Simulation summary

Q: What does DFT (PBEsol) give for orthorhombic In2GaZnAu4Sr2 in C222?
A: The bulk modulus is 72 GPa.

Q: What does DFT (PBEsol) give for monoclinic ordered K3AuI0.5Br1.5 in C2?
A: The bulk modulus is 14 GPa.

Q: What does PET-OMat-S (machine-learned potential) give for WMo2C3 in Amm2?
A: The bulk modulus is 355 GPa.

Task: estimate the PET-MAD-S 1.6 (machine-learned potential) result for orthorhombic AlInMgO4 in Imma.
Answer: bulk modulus 162 GPa

Task: estimate the SevenNet-l3i5 (machine-learned potential) result for trigonal AlKRb2F6 in P-3m1.
Answer: bulk modulus 11 GPa

Task: estimate the PET-MAD-S 1.6 (machine-learned potential) result for YHf2N3 in I4/mmm.
Answer: bulk modulus 200 GPa

Q: What does optB88-vdW give for Cs3TlF4 in R3m?
A: The bulk modulus is 31 GPa.

Task: estimate the HSEsol result for tetragonal GaPt2Ti3 in P4/mmm.
Answer: bulk modulus 193 GPa

Q: What does DFT (PBEsol) give for Cd2Mg2STe3 in Pmm2?
A: The bulk modulus is 42 GPa.

Q: What does r2SCAN meta-GGA give for MgO in Pm-3n?
A: The bulk modulus is 105 GPa.
Measurements on MgO (periclase, Fm-3m) find a bulk modulus of 163 GPa (adiabatic).

Task: estimate the DFT (PBEsol) result for TiVW2N4 in Amm2.
Answer: bulk modulus 369 GPa

Q: What does DFT (PBEsol) give for orthorhombic BiCd2Ca2K4Sb3 in Fmm2?
A: The bulk modulus is 22 GPa.

Q: What does DFT (PBEsol) give for tetragonal ScCuCl4 in I-4?
A: The bulk modulus is 6 GPa.

Q: What does PET-OMat-S (machine-learned potential) give for trigonal In4P2BiSb in P3m1?
A: The bulk modulus is 41 GPa.

Task: estimate the SevenNet-0 (machine-learned potential) result for rhombohedral HfBaSb2 in R-3m.
Answer: bulk modulus 50 GPa

Task: estimate the PET-OMat-S (machine-learned potential) result for tetragonal NiScSrAs2 in I-4m2.
Answer: bulk modulus 54 GPa

Q: What does PET-OMAD-S (machine-learned potential) give for monoclinic ordered Ca2SnSe2.5S0.5 in C2?
A: The bulk modulus is 52 GPa.

Task: estimate the rev-vdW-DF2 result for rhombohedral ScSI in R-3m.
Answer: bulk modulus 27 GPa

Q: What does PET-OMAD-S (machine-learned potential) give for rhombohedral ZnCd2BeS4 in R3m?
A: The bulk modulus is 68 GPa.

Task: estimate the SevenNet-l3i5 (machine-learned potential) result for orthorhombic PdTl2F3Br in Amm2.
Answer: bulk modulus 12 GPa

Task: estimate the DFT (PBEsol) result for cubic SnCo4Ag in F-43m.
Answer: bulk modulus 166 GPa

Q: What does PET-OMat-S (machine-learned potential) give for tetragonal Zn2Ru2CaB in P4/mmm?
A: The bulk modulus is 111 GPa.

Q: What does DFT (PBEsol) give for YScCdAg in F-43m?
A: The bulk modulus is 75 GPa.

Q: What does DFT (PBEsol) give for monoclinic ordered In0.5Al0.5S0.5Te0.25Se0.25 in Pm?
A: The bulk modulus is 27 GPa.